Computed values

Ba3BiSb in P21/c by r²SCAN+rVV10 → mh* (2° from c) 1.2 mₑ, hole effective mass along b 1.9 mₑ, hole effective mass mh* at 2° from the (100) normal 7.2 mₑ
MnIn2F6 in P-1 by r²SCAN+U → hole effective mass mh* at 39° from [100] 1.1 mₑ, hole effective mass mh* at 43° from the (100) normal 5.2 mₑ, mh* (36° from b) 30 mₑ
K2NiSe2 in Immm by r²SCAN+rVV10 → hole eff. mass (a direction) 1.3 mₑ, hole effective mass along b 3.8 mₑ, hole eff. mass (c direction) 22 mₑ
hexagonal Na6MgO4 in P6_3mc by DFT-r2SCAN → hole eff. mass (ab plane) 33 mₑ, hole eff. mass (c direction) 6.4 mₑ
rhombohedral AcH3F6 in R3m by DFT-r2SCAN → hole eff. mass (ab plane) 5.3 mₑ, hole eff. mass (c direction) 8.0 mₑ
rhombohedral Na3Sn2ClF6 in R-3c by DFT-r2SCAN → hole eff. mass (ab plane) 0.82 mₑ
Ca2AgIrO6 in P1 by DFT-r2SCAN → mh* (8° from b) 1.4 mₑ, hole effective mass mh* at 17° from [100] 5.2 mₑ, valence-band hole effective mass at an angle of 16° to the reciprocal axis c* 7.3 mₑ
Sr2MnTaO6 in C2/m by r²SCAN+U → effective hole mass 7° away from the [101] direction 1.1 mₑ, hole effective mass along b 1.2 mₑ, effective hole mass 6° away from the [10−1] direction 3.0 mₑ
orthorhombic NiPd(NH3)4(C2O4)2·4H2O in I222 by r²SCAN+U+rVV10 → hole eff. mass (a direction) 4.6 mₑ, hole effective mass along b 38 mₑ
KNaLaBiO5 in P4/nmm by DFT-r2SCAN → hole eff. mass (ab plane) 1.7 mₑ
RbLi2H3 in I4/mmm by DFT-r2SCAN → hole eff. mass (ab plane) 0.38 mₑ, hole eff. mass (c direction) 4.2 mₑ
Nb2O5 in C2 by DFT-r2SCAN → hole effective mass mh* at 6° from the (100) normal 0.52 mₑ, mh* (6° from c) 2.3 mₑ, hole effective mass along b 4.4 mₑ
trigonal Rb2Sn2BiAs in P3m1 by r²SCAN+rVV10 → hole eff. mass (ab plane) 0.28 mₑ, hole eff. mass (c direction) 10 mₑ
trigonal AgMgGaF6 in P-31c by DFT-r2SCAN → hole eff. mass (ab plane) 7.6 mₑ, hole eff. mass (c direction) 4.3 mₑ
orthorhombic Mg3PtH6 in Cmc2_1 by DFT-r2SCAN → hole eff. mass (a direction) 0.37 mₑ, hole effective mass along b 1.2 mₑ, hole eff. mass (c direction) 2.4 mₑ
monoclinic FrTl5Br6 in C2/m by r²SCAN+rVV10 → effective hole mass 6° away from the [101] direction 0.62 mₑ, effective hole mass 6° away from the [10−1] direction 1.5 mₑ, hole effective mass along b 1.7 mₑ